DFT results

According to PBEsol, AuTlS2 in P4/mbm has a G_H of 11.90 GPa, a Hill-averaged Young's modulus of 31.71 GPa, a C11 of 40.16 GPa, a C12 of 17.00 GPa, a C13 of 20.78 GPa and a C33 of 118.2 GPa.

According to r2SCAN, the calcium lead telluride CaPbTe₂ in P4/mmm has a G_H of 24.54 GPa, a Hill-averaged Young's modulus of 61.36 GPa, a C11 of 73.24 GPa, a C12 of 38.78 GPa, a C13 of 10.54 GPa and a C33 of 101.9 GPa.

According to PET-OMat-S (machine-learned potential), CoNi3Cu3 in Imm2 has a G_H of 73.21 GPa, a Hill-averaged Young's modulus of 192.8 GPa, a VRH Poisson's ratio of 0.317, a longitudinal acoustic velocity (polycrystalline average) of 5.497 km s⁻¹, a transverse wave speed c_T in a polycrystalline solid of 2.847 km s⁻¹ and a Debye temperature from elastic constants of 424.3 K.

According to PBEsol, Cs3Ag3As2 in R-3m has a G_H of 8.21 GPa, a Hill-averaged Young's modulus of 21.90 GPa, a C11 of 33.79 GPa, a C12 of 11.85 GPa, a C13 of 16.95 GPa and a C33 of 41.17 GPa.

According to PET-OMat-S (machine-learned potential), WPd₁₂Sn₃ intermetallic in P4/mmm has a G_H of 61.13 GPa, a Hill-averaged Young's modulus of 162.2 GPa, a C11 of 224.2 GPa, a C12 of 123.4 GPa, a C13 of 123.0 GPa and a C33 of 212.8 GPa.

At the PET-MAD-S 1.6 (machine-learned potential) level, HgAsP in P3m1 shows a G_H of 8.89 GPa, a Hill-averaged Young's modulus of 23.65 GPa, a C11 of 76.62 GPa, a C12 of 23.77 GPa, a C13 of 14.70 GPa and a C33 of 15.88 GPa.

At the PET-MAD-S 1.6 (machine-learned potential) level, Mg₃AgIn₁₂ intermetallic in P4/mmm shows a G_H of 6.35 GPa, a Hill-averaged Young's modulus of 18.16 GPa, a C11 of 54.60 GPa, a C12 of 39.74 GPa, a C13 of 37.66 GPa and a C33 of 55.29 GPa.

At the r2SCAN+D3(BJ) level, AsP3Te6 in Cm shows a G_H of 17.42 GPa, a Hill-averaged Young's modulus of 42.99 GPa, a maximum zone-centre phonon frequency ω_max of the modelled cell of 284.6 cm-1, a formation energy referenced to the R-3m phases of As₂Te₃ and P₂Te₃ of -2.084 meV/atom and a VRH Poisson's ratio of 0.234.